Task: estimate the PBE0 result for MgZn<sub>2</sub>S<sub>3</sub> (space group #156) (biaxial ε<sub>∥</sub> = +1%, (0001) plane).
Answer: calculated VBM–CBM gap 4.4 eV

Task: estimate the PET-OMat-S (machine-learned potential) result for Fe2Pt3Ni3 (space group P-4m2).
Answer: heat of formation -0.2 eV per atom

Task: estimate the SevenNet-0 (machine-learned potential) result for Pb<sub>2</sub>CdF<sub>6</sub> (space group #139) (remark: without LO-TO splitting).
Answer: maximum zone-center phonon frequency (no LO-TO splitting) 387 cm⁻¹

Task: estimate the DFT-PBEsol result for HgSiO<sub>3</sub> (space group #12).
Answer: harmonic mean of the directional hole effective masses 1.357 m₀

Q: What does DFT-PBEsol give for NbHg<sub>6</sub> (space group #225) (keeping the CrHg<sub>6</sub> lattice)?
A: The electronic DOS in a window of about ±0.2 eV centered on the Fermi energy is 0.894 states/eV per atom.

Q: What does DFT-r2SCAN give for C11b WSi<sub>2</sub>?
A: The electronic DOS in a window of about ±0.2 eV centered on the Fermi energy is 0.070 states/eV per atom.

Task: estimate the DFT-PBEsol result for Ta<sub>3</sub>V<sub>3</sub>B<sub>8</sub> (space group #8) (biaxial ε<sub>∥</sub> = -2.4%, (001) plane).
Answer: calculated VBM–CBM gap 0.0 eV

Q: What does DFT (LDA) give for SnGeTe2 (space group Pmn21)?
A: The DOS at the Fermi level is 0.031 states/eV per atom.